Calculated properties

Si$_7$C [R3, no. 146] by DFT (r2SCAN) => cell length a 8.828 Å, c lattice constant 5.642 Å
ordered Hg$_{0.5}$Zn$_{0.5}$Se$_{0.5}$Te$_{0.5}$ [Pmm2, no. 25], Bi incorporated on the Te sublattice, 1 in 8 by DFT (PBE) => cell length a 4.272 Å, b lattice parameter 4.410 Å, c lattice constant 6.352 Å, doped-site bond distance d$_{avg}$, averaged over the 4 nearest neighbours 2.780 Å, change in average atomic volume 0.341 %